| crystal | space group | case | theory | remark | result |
|---|---|---|---|---|---|
| glassy HfF$_4$ | - | reaction Hf* + 4 F* + 3 Sn(acac)2(g) → Hf vacancy + HfF(acac)3(g) + 3 SnF(acac)(g) at a top Hf atom (originally bonded to 6 F), 1.39 nm^2 surface supercell | ωB97M-V//r²SCAN+rVV10 | r2SCAN+rVV10 missed its lab check on which materials etch; one site of one small amorphous model | total reaction energy per atom removed 2.05 eV |
| SiC | P63mc | Te on Si's site at the stacking fault (4,1) on (0001), 4H polytype, Zhdanov numbers counted towards the Si face, charge 0, relative to its hexagonal site in the bulk | r²SCAN (VASP) | not checked against measurements | segregation energy in a cubic-stacked layer 0.3 Å from the fault centre towards the cation face -0.267 eV; site energy E$_{site}$ in cubic (ABC) stacking at a distance of 2.2 Å from the central plane of the fault in the anion-face direction -0.305 eV; E$_{seg}$ (hexagonal stacking, 2.8 Å from the fault midplane toward the cation face) -0.160 eV; site energy E$_{site}$ in cubic (ABC) stacking at a distance of 4.7 Å from the central plane of the fault in the anion-face direction -0.132 eV; site energy E$_{site}$ in cubic (ABC) stacking at a distance of 9.8 Å from the central plane of the fault in the anion-face direction 0.009 eV |